With revPBE, we obtain for In [C2/m] a DOS near EF (about ±0.4 eV) of 0.479 states/eV per atom.